DFT results

Compound  Space group  Case  Theory  Remark  Result
La₃CrAlS₇  P6₃  -  HSE  doubtful  calculated largest gap near EF 1.812 eV
InGa₅S₆  P3m1  -  DSH  -  calculated largest gap near EF 2.549 eV; calculated energy of the lowest unoccupied state relative to the highest occupied state 2.549 eV
Li2Ba2SbBi  P-6m2  As substituting for Bi, 1 in 4  DD-RSH-CAM  -  calculated largest gap near EF 1.241 eV; calculated energy of the lowest unoccupied state relative to the highest occupied state 1.241 eV
tetragonal barium tungsten oxide  -  Se on the O site, 6.25% Se substitution  HSE  -  calculated largest gap near EF 4.283 eV; calculated energy of the lowest unoccupied state relative to the highest occupied state 4.283 eV
BaHfWN4  P21/m  O substituting for N (site 1 of 3), 1 in 16  r²SCAN  -  calculated largest gap near EF 2.385 eV; calculated energy of the lowest unoccupied state relative to the highest occupied state 0.000 eV
NaLi₂AsO₄  Pmn2₁  Pt on the Li site, 12.5% Pt substitution  HSE  -  calculated largest gap near EF 2.408 eV; calculated energy of the lowest unoccupied state relative to the highest occupied state 2.408 eV; total magnetization of the cell 1 μ_B; maximum local spin moment 0.702 μ_B
ordered BiOCl₀.₅Br₀.₅  -  neutral Br antisite on the Cl site in a sheet, supercell of 24 atoms at an in-plane biaxial strain of -2%  HSE  -  calculated largest gap near EF 3.675 eV; calculated energy of the lowest unoccupied state relative to the highest occupied state 3.675 eV
Bi2S2Te  R3m  Sb substituting for Bi (next to 3 S and 3 Te), 1 in 14  vdW-DF2  -  calculated largest gap near EF 0.713 eV; calculated energy of the lowest unoccupied state relative to the highest occupied state 0.713 eV
La₃CuSiS₇  P6₃  Ga on the Si site, substituted fraction x = 1/4  HSE  -  calculated largest gap near EF 2.642 eV; calculated energy of the lowest unoccupied state relative to the highest occupied state 0.000 eV
La₂Cd₂PSbO₂  P4mm  neutral vacancy on the La sublattice (site 1 of 2), 32-atom simulation cell  HSE  -  calculated largest gap near EF 1.603 eV; calculated energy of the lowest unoccupied state relative to the highest occupied state 0.000 eV
KTcCl₃  Cc  neutral vacancy on the K sublattice (site 1 of 2), 40-atom simulation cell  GGA-PBEsol  -  calculated largest gap near EF 1.158 eV; calculated energy of the lowest unoccupied state relative to the highest occupied state 0.046 eV
uranyl metaborate  -  neutral vacancy on the O sublattice (next to 1 U) in a sheet, 27-atom simulation cell  GGA-PBEsol  doubtful  calculated largest gap near EF 2.330 eV
monoclinic zinc tungsten oxide  -  -  BEEF-vdW  -  calculated largest gap near EF 2.996 eV; calculated energy of the lowest unoccupied state relative to the highest occupied state 2.996 eV
Cs2Cu3HfF12  R-3m  neutral F interstitial, 36-atom cell  HSE  not the ground state; doubtful: the result may have an error that comes from the set-up or the analysis  calculated largest gap near EF 2.338 eV
Ga₃Al₄P₇  Imm2  Zn on the Al site (site 1 of 2), substituted fraction x = 1/8  r2SCAN+SOC  -  calculated largest gap near EF 1.742 eV; calculated energy of the lowest unoccupied state relative to the highest occupied state 0.000 eV
KFeSSe  P2  neutral vacancy on the Fe sublattice (site 1 of 2), 32-atom simulation cell  HISS  -  calculated largest gap near EF 0.572 eV; calculated energy of the lowest unoccupied state relative to the highest occupied state 0.229 eV; total magnetization of the cell 4 μ_B; maximum local spin moment 3.763 μ_B